Computed values

Within DFT-PBEsol, the (001) face of monoclinic NiAl5 (space group #10) (19.4 Å film) (remark: doubtful: the cells may differ in a second way, such as a distortion that only some of them made, so their differences needn't come from the stated change) is found to have a surface energy γ of 0.91 J/m2.

The (110) face of tetragonal ScYN2 (space group #123) (4.7 Å film) was studied in SevenNet-l3i5 (machine-learned potential), where its surface energy γ equals 0.79 J/m2.

The (111) face of L12 TiPd3 (6.7 Å film) was studied in SevenNet-l3i5 (machine-learned potential), where its surface energy γ equals 1.24 J/m2.

Within DFT (r2SCAN), the (001) face of tetragonal Nb5Te4 (space group #87) (5.4 Å film) (remark: doubtful: it includes the strain energy of another functional's geometry) is found to have a surface energy γ of 1.07 J/m2.

The (001) face of monoclinic ScAlO3 (space group #12) (11.5 Å film) was studied in rigid-ion Morse (force field), where its surface energy γ equals 2.26 J/m2.

Within RPBE, the (110) face of cubic LiPd2Sn (space group #225) (6.7 Å film) (remark: doubtful: it includes the strain energy of another functional's geometry) is found to have a surface energy γ of 0.81 J/m2.

Within RPBE, the (100) surface of β-Ga2O3 (space group C2/m) (18.2 Å film) (remark: doubtful: it includes the strain energy of another functional's geometry) is found to have a surface energy γ of 0.31 J/m2.

Within SCAN, the (11-20) face of rhombohedral ordered AlAs0.5Sb0.5 (space group #160) (10.5 Å film) (remark: doubtful: it includes the strain energy of another functional's geometry) is found to have a surface energy γ of 0.70 J/m2.

The (11-20) face of trigonal Ga3PAsSb (space group #156) (6.1 Å film) was studied in optB88-vdW (remark: doubtful: it includes the strain energy of another functional's geometry), where its surface energy γ equals 0.67 J/m2.

The (110) surface of MnZn (space group Pm-3m) (6.2 Å film) was studied in DFT-PBEsol, where its surface energy γ equals 1.85 J/m2.

The (11-20) face of rhombohedral In3Ga2P3As2 (space group #160) (4.1 Å film) was studied in DFT-PBEsol, where its surface energy γ equals 0.52 J/m2.

Within RPBE, the (001) surface of PdSe2 (space group Pa-3) (9.4 Å film) (remark: doubtful: it includes the strain energy of another functional's geometry) is found to have a surface energy γ of 0.01 J/m2.